First-principles data

Formula & Space group & Case & Method & Result \\
\hline
Sb$_2$TeS$_2$ & R$\bar{3}$m & - & AMSET without the carriers' screening of phonons (r²SCAN's bands fitted to HSE06's, with spin-orbit coupling) & Seebeck coefficient with 10¹⁹ holes per cm³ at 600 K by AMSET 464 μV/K; rate at which polar phonons scatter holes in the pure crystal at 600 K 177.8 per ps; share of polar phonons in the pure crystal's scattering of holes at 600 K 81 %; conductivity with 10¹⁹ holes per cm³ at 600 K by AMSET 23 S/cm \\
chalcopyrite CuGaTe$_2$ & I$\bar{4}$2d & temperature: 600, bands: hse06, carriers: holes, doping: 19 & AMSET without the carriers' screening of phonons (r²SCAN's bands fitted to HSE06's, with spin-orbit coupling) & Seebeck coefficient with 10¹⁹ holes per cm³ at 600 K by AMSET 346 μV/K; peak power factor with holes at 600 K by AMSET 29.3 μW/(cm K²); peak power factor with holes at 600 K by AMSET along the best axis 30.1 μW/(cm K²); ratio of the best axis's peak power factor with holes at 600 K by AMSET to the worst axis's at that doping 1.1; peak figure of merit with holes at 600 K for an assumed lattice 0.96 \\
HgCd$_4$Te$_5$ & R3m & temperature: 600, bands: hse06, carriers: holes, doping: 19 & AMSET without the carriers' screening of phonons (r²SCAN's bands fitted to HSE06's, without spin-orbit coupling) & Seebeck coefficient with 10¹⁹ holes per cm³ at 600 K by AMSET 434 μV/K; peak power factor with holes at 600 K by AMSET 12.1 μW/(cm K²); peak power factor with holes at 600 K by AMSET along the best axis 13.5 μW/(cm K²); ratio of the best axis's peak power factor with holes at 600 K by AMSET to the worst axis's at that doping 1.4; peak figure of merit with holes at 600 K for an assumed lattice 0.52 \\
Bi$_3$AlS$_6$ & P2$_1$/m & temperature: 600, bands: hse06, carriers: holes, doping: 19 & AMSET without the carriers' screening of phonons (r²SCAN's bands fitted to HSE06's, with spin-orbit coupling) & Seebeck coefficient with 10¹⁹ holes per cm³ at 600 K by AMSET 479 μV/K; peak power factor with holes at 600 K by AMSET 3.0 μW/(cm K²); peak power factor with holes at 600 K by AMSET along the best axis 5.2 μW/(cm K²); ratio of the best axis's peak power factor with holes at 600 K by AMSET to the worst axis's at that doping 22.6; peak figure of merit with holes at 600 K for an assumed lattice 0.17 \\
ZnSnAsP & I2$_1$2$_1$2$_1$ & - & AMSET without the carriers' screening of phonons (r²SCAN's bands fitted to HSE06's, with spin-orbit coupling) & Seebeck coefficient with 10¹⁹ holes per cm³ at 600 K by AMSET 377 μV/K; rate at which polar phonons scatter holes in the pure crystal at 600 K 30.8 per ps; share of polar phonons in the pure crystal's scattering of holes at 600 K 89 % \\
SiSe & Cmc2$_1$ & temperature: 600, bands: hse06, carriers: holes, doping: 19 & AMSET (r²SCAN's bands fitted to HSE06's, with spin-orbit coupling) & Seebeck coefficient with 10¹⁹ holes per cm³ at 600 K by AMSET 401 μV/K; peak power factor with holes at 600 K by AMSET 21.9 μW/(cm K²); peak power factor with holes at 600 K by AMSET along the best axis 59.6 μW/(cm K²); ratio of the best axis's peak power factor with holes at 600 K by AMSET to the worst axis's at that doping 181.5; peak figure of merit with holes at 600 K for an assumed lattice 0.83 \\
pyrite-type MgSe$_2$ & - & temperature: 600, bands: hse06, carriers: holes, doping: 19 & AMSET without the carriers' screening of phonons (r²SCAN's bands fitted to HSE06's, with spin-orbit coupling) & Seebeck coefficient with 10¹⁹ holes per cm³ at 600 K by AMSET 500 μV/K; peak power factor with holes at 600 K by AMSET 19.9 μW/(cm K²); peak power factor with holes at 600 K by AMSET along the best axis 19.9 μW/(cm K²); ratio of the best axis's peak power factor with holes at 600 K by AMSET to the worst axis's at that doping 1.0; peak figure of merit with holes at 600 K for an assumed lattice 0.79 \\
Ca$_3$SnSe$_4$ & R$\bar{3}$m & temperature: 600, bands: hse06, carriers: holes, doping: 19 & AMSET without the carriers' screening of phonons (r²SCAN's bands fitted to HSE06's, with spin-orbit coupling) & Seebeck coefficient with 10¹⁹ holes per cm³ at 600 K by AMSET 377 μV/K; peak power factor with holes at 600 K by AMSET 2.0 μW/(cm K²); peak power factor with holes at 600 K by AMSET along the best axis 3.6 μW/(cm K²); ratio of the best axis's peak power factor with holes at 600 K by AMSET to the worst axis's at that doping 96.9; peak figure of merit with holes at 600 K for an assumed lattice 0.11 \\
InGeSe & R$\bar{3}$m & - & AMSET without the carriers' screening of phonons (r²SCAN's bands fitted to HSE06's, with spin-orbit coupling) & Seebeck coefficient with 10¹⁹ holes per cm³ at 600 K by AMSET 289 μV/K; rate at which polar phonons scatter holes in the pure crystal at 600 K 56.2 per ps; share of polar phonons in the pure crystal's scattering of holes at 600 K 87 %; conductivity with 10¹⁹ holes per cm³ at 600 K by AMSET 111 S/cm \\
tetradymite-type Bi$_2$Te$_2$Se & R$\bar{3}$m & temperature: 600, carriers: holes, doping: 19 & AMSET, without screening, in r²SCAN with spin-orbit coupling & Seebeck coefficient with 10¹⁹ holes per cm³ at 600 K by AMSET 66 μV/K \\
ZrSnSe$_4$ & Imm2 & temperature: 600, bands: hse06, carriers: holes, doping: 19 & AMSET without the carriers' screening of phonons (r²SCAN's bands fitted to HSE06's, with spin-orbit coupling) & Seebeck coefficient with 10¹⁹ holes per cm³ at 600 K by AMSET 396 μV/K; peak power factor with holes at 600 K by AMSET 9.1 μW/(cm K²); peak power factor with holes at 600 K by AMSET along the best axis 15.7 μW/(cm K²); ratio of the best axis's peak power factor with holes at 600 K by AMSET to the worst axis's at that doping 4.0; peak figure of merit with holes at 600 K for an assumed lattice 0.37 \\
AlSb & - & - & AMSET without the carriers' screening of phonons (r²SCAN's bands fitted to HSE06's, with spin-orbit coupling) & Seebeck coefficient with 10¹⁹ holes per cm³ at 600 K by AMSET 347 μV/K; rate at which polar phonons scatter holes in the pure crystal at 600 K 22.1 per ps; share of polar phonons in the pure crystal's scattering of holes at 600 K 81 %; conductivity with 10¹⁹ holes per cm³ at 600 K by AMSET 147 S/cm \\
Au$_2$InGaO$_4$ & P$\bar{3}$m1 & temperature: 600, carriers: holes, doping: 19 & AMSET, without screening, in r²SCAN with spin-orbit coupling & Seebeck coefficient with 10¹⁹ holes per cm³ at 600 K by AMSET 4 μV/K \\
ZnInAsS & R3m & temperature: 600, bands: hse06, carriers: holes, doping: 19 & AMSET without the carriers' screening of phonons (r²SCAN's bands fitted to HSE06's, without spin-orbit coupling) & Seebeck coefficient with 10¹⁹ holes per cm³ at 600 K by AMSET 399 μV/K; peak power factor with holes at 600 K by AMSET 18.2 μW/(cm K²); peak power factor with holes at 600 K by AMSET along the best axis 27.0 μW/(cm K²); ratio of the best axis's peak power factor with holes at 600 K by AMSET to the worst axis's at that doping 40.1; peak figure of merit with holes at 600 K for an assumed lattice 0.68 \\
ScInS3 & Fddd & temperature: 600, bands: hse06, carriers: holes, doping: 19 & AMSET without the carriers' screening of phonons (r²SCAN's bands fitted to HSE06's, with spin-orbit coupling) & Seebeck coefficient with 10¹⁹ holes per cm³ at 600 K by AMSET 497 μV/K; peak power factor with holes at 600 K by AMSET 7.4 μW/(cm K²); peak power factor with holes at 600 K by AMSET along the best axis 8.3 μW/(cm K²); ratio of the best axis's peak power factor with holes at 600 K by AMSET to the worst axis's at that doping 1.2; peak figure of merit with holes at 600 K for an assumed lattice 0.35 \\
GaAlN2 & Pna21 & temperature: 600, bands: hse06, carriers: holes, doping: 19 & AMSET without the carriers' screening of phonons (r²SCAN's bands fitted to HSE06's, with spin-orbit coupling) & Seebeck coefficient with 10¹⁹ holes per cm³ at 600 K by AMSET 474 μV/K; peak power factor with holes at 600 K by AMSET 10.5 μW/(cm K²); peak power factor with holes at 600 K by AMSET along the best axis 11.0 μW/(cm K²); ratio of the best axis's peak power factor with holes at 600 K by AMSET to the worst axis's at that doping 1.1; peak figure of merit with holes at 600 K for an assumed lattice 0.44 \\